DFT results

The reaction In(CH3)3(g) → In(CH3)2* + CH3* (dissociative adsorption; In(CH3)2 goes to the As atom and CH3 to the Ga atom) at the two atoms of one dimer (bare Ga and bare As) on (001)-oriented GaAs with a clean c(4×4)α surface (central member of a block of dimers, supercell area 1.28 nm²) was studied in RPBE//r2SCAN+rVV10 (remark: not checked against measurements), where its precursor-state adsorption energy before reaction (negative = bound) equals 0.14 eV.
Ga on Al's site next to S on N's site in wurtzite AlN (P63mc) (charge +1, atom: S with 3 Al at 2.20 to 2.26 Å and 1 Ga at 2.23 Å, part of the defect) was studied in HSE06 ΔSCF on r2SCAN geometries (remark: such values missed their lab check, which had only other elements), where its S 2p XPS chemical shift vs. S on the N site (q = +1) equals -0.01 eV.
Within rev-vdW-DF2, the reaction Al(CH3CH(CH2)CH3)2(Me-amd)* → Al(CH3CH(CH2)CH3)(Me-amd)* + CH3CH(CH2)CH3* on Al-terminated NiAl(100) (Me-amd: N,N'-dimethylacetamidinate) (remark: this method puts whole depositions too far uphill) is found to have a reaction energy for separately adsorbed reactants and products of -0.90 eV.
A Zn atom (bonded to 3 O and 1 H; to 4 O without the defect; 1.73 Å from the defect) at an O vacancy with one H 2.1 Å away (charge +1; as H on metal; the missing O was bonded to 3 Ga; the metals nearest to the vacant site are Ga at 1.9 Å, Ga at 2.2 Å, Ga at 2.4 Å, Zn at 2.6 Å and Zn at 2.7 Å) in amorphous Ga-Zn oxide (Ga:Zn = 1:2) was studied in r2SCAN meta-GGA (remark: not checked against measurements; a learned potential made the glass; without the cell's charged background, about 0.2 eV higher per unit of positive charge; with the core hole its sign may differ), where its initial-state zinc 1s core-electron binding energy minus its mean value in the film without defects equals 0.39 eV and its change in the atom's initial-state Zn 1s binding energy on introducing the defect equals 0.57 eV.
Within PBEsol on r2SCAN geometries, Zn on Ru's site in amorphous Ru72B28 (mean over sites) (remark: the same calculation in r2SCAN missed its lab check; a learned potential made the glass; other atoms move most in some hops; some hops end in hardly any well; some hops differ from the host atom's; sites were chosen for an easy hop of the host's atom) is found to have a difference in vacancy-mediated diffusion activation energy from Ru self-diffusion, taken as barrier difference less vacancy binding energy of -0.65 eV.
the aqueous cleavage of the Si-C bond of Si(OH)F2-CH2SiH3 (a cluster model of SiC or SiCO) by OH⁻ with N(CH3)4⁺ (3 more waters included explicitly, 1 mol dm⁻³ etchant with its components already associated, proceeds associatively) was studied in r2SCAN-D4/SMD//B3LYP-D4 (remark: this method missed its lab check; the change with temperature is unreliable), where its log₁₀(k_TST/s⁻¹) per bond (80 °C, [preassociated etchant] = 1 M) equals -4.6.
the aqueous cleavage of the B-N bond of B(NH2)2-NHB(NH2)2 (a cluster model of boron nitride) by H3PO4 (3 further explicit waters, etchant at 1 mol/L, associative path) was studied in LC-ωPBE-D3(BJ)/SMD//B3LYP-D4 (remark: this method missed its lab check), where its G_rel of the 3rd intermediate (adduct, T = 25 °C, zero at isolated reactants) equals -44.7 kJ mol⁻¹, its ΔG(isolated reactants → B–N cleavage TS4) at 25 °C equals -6.0 kJ mol⁻¹ and its product-complex free energy at 25 °C, referenced to the free reactants equals -106.8 kJ mol⁻¹.
Pb on Zn's site in wurtzite ZnO (P63mc) (charge +1, spin 1/2, about C3v symmetry, nucleus: Pb with 4 O at 2.17 to 2.19 Å, part of the defect and with the most spin) was studied in DD-PBE0 on HSE06 geometries, where its atomic spin population (Voronoi partitioning) equals 0.218 electrons.
Within HSE06 ΔSCF on r2SCAN geometries, a Zn atom (neighbours O at 1.92, 1.96 and 1.99 Å; H at 1.61 Å; nearest metal Zn at 2.84 Å; 1.61 Å from the defect) at an O vacancy holding two H (charge 0; as two H on metals; the missing O was bonded to 4 Zn; nearest metals Zn at 1.6 Å, Zn at 2.1 Å, Zn at 2.1 Å, Zn at 2.7 Å and Zn at 3.5 Å) in amorphous ternary oxide containing gallium and zinc in a mole ratio of 1 to 5 (remark: not checked against measurements; a learned potential made the glass; includes a lasting rearrangement of the glass) is found to have a Zn 2p core-level shift (CLS) from the mean Zn binding energy in the pristine film of 0.06 eV.
Within HISS, interstitial oxygen near the Si(001)/SiO2 interface (model 2) (5.7 Å from interface 2 on the a-SiO2 side, q = 0: 1 O + 1 Si neighbours, q = -2: 2 Si neighbours) (remark: one site in one model; a metastable level in HSE06; the same calculation in HSE06 missed its lab check) is found to have a trap energy E_T − E_V for the 0/-1 transition, referenced to the Si valence band of 1.19 eV and a trap energy E_T − E_V for the -1/-2 transition, referenced to the Si valence band of 0.71 eV.
H_i-C_B in h-boron nitride (at the measured lattice, charge 0, atom: C with 1 H at 1.09 Å and 3 N at 1.48 Å, part of the defect) was studied in PBEsol ΔSCF on r2SCAN geometries (remark: such values missed their lab check), where its C 1s XPS chemical shift vs. C on the N site (q = -1) equals 7.63 eV.
Within RPBE on r2SCAN geometries, interstitial Cd in Ti2CN (I41/amd) (an ordered alloy) (remark: not checked against measurements; it pushes an atom of N off its site) is found to have a solution energy of Cd relative to bulk Cd of 11.30 eV.